K₂AuP(100) (Cmcm, #63) | r2SCAN+rVV10 | IP 1.69 eV